First-principles data

According to HLE17, In2Se (indium selenide) (Pnnm) (at 2 GPa) has a D(E) averaged from about 0.4 eV below to about 0.4 eV above E_F of 0.276 states/eV per atom.
At the MS-PBEl level, BaSr2MgTe4 (barium strontium magnesium telluride) (P2/m) shows a directional harmonic mean hole mass ⟨1/m_h*⟩⁻¹ of 0.383 m0.
At the N12-SX level, ScInS3 (scandium indium sulfide) (Cmc2_1) shows a lowest photon energy hν with α ≥ 10 μm⁻¹ of 3.557 eV, a power reflection coefficient at 589 nm of 19.93 %, a real refractive index (589 nm) of 2.613, an imaginary part of the refractive index at 589 nm of 0.000, a real refractive index (193 nm) of 2.082 and an imaginary part of the refractive index at 193 nm of 1.767.
At the GLLB-SC level, In5Ga3Se7S (P3m1) (+2.4% biaxial strain in the (0001) plane) shows a calculated direct gap E_g,dir of 0.768 eV.
At the r²SCAN level, Mo3Si2 (molybdenum silicide) (P4/mbm) shows a mass per unit volume of 8.029 g/cm3, a mean nearest-neighbour distance of 2.505 angstrom, a length of lattice vector a of 6.570 angstrom, a unit-cell edge length c of 3.296 angstrom and a d_avg (Mo site to first-shell neighbours) of 2.548 angstrom. In the lab, Mo3Si2 (tetragonal, I4/mcm) shows a density of 8.08 g/cm³ (theoretical density).
At the r²SCAN level, Ca2BiNbO6 (C2/m) shows a compression modulus of 142 GPa.
At the GGA-PBEsol level, Ba3Sc2Cr2As2O5 (I4/mmm) (-3% biaxial strain in the (100) plane, other dimensions held) shows a calculated band-gap energy of 0.00 eV.
According to LDA, AgAuIn2Te8 (silver gold indium telluride) (P-1) (remark: doubtful: it includes the strain energy of another functional's geometry) has an E_form of -0.11 eV atom⁻¹.
At the r²SCAN level, NiAs-type AlAs (P63/mmc) (+2% biaxial strain in the (0001) plane) shows a strain component in the direction normal to (0001) of -0.987 %.
At the MACE-MPA-0 (machine-learned potential) level, Ti2Cu3 (P4/nmm) (+2.4% biaxial strain in the (001) plane) shows an elastic strain energy of 9.361 meV/atom and a ⟨σ_∥⟩ (tension positive) of 4.534 GPa.
According to MACE-MPA-0 (machine-learned potential), the Hf-Au-Cd compound HfAu4Cd (C2/m) has a lowest zone-centre optic mode frequency (negative when imaginary) of 64.92 cm^-1.
According to r²SCAN, Pd4Co4Si3Ge (I4mm) has a compression modulus of 197 GPa.
At the GGA-PBEsol level, Mg2LuSbO6 (C2/m) (remark: doubtful) shows a directional harmonic mean hole mass ⟨1/m_h*⟩⁻¹ of 2.196 m0.
At the GGA-PBEsol level, BaSiO3 (R-3m) shows a directional harmonic mean hole mass ⟨1/m_h*⟩⁻¹ of 1.826 m0.
At the LDA level, Nb2Ti2BiSb (niobium titanium bismuth antimonide) (I4mm) (on the lattice of Hf2Ti2BiSb) shows a D(E) averaged from about 0.2 eV below to about 0.2 eV above E_F of 0.929 states/eV per atom.
According to HSE06, anti-La2O3-type Mg3N2 (-3% biaxial strain in the (11-20) plane) has a calculated direct gap E_g,dir of 3.048 eV, a directional harmonic mean hole mass ⟨1/m_h*⟩⁻¹ of 0.492 m0, an elastic strain energy of 14.28 meV/atom and a ⟨σ_∥⟩ (tension positive) of -6.915 GPa. Measurements on unstrained Mg3N2 (anti-bixbyite, Ia-3) find a band gap of 2.8 eV.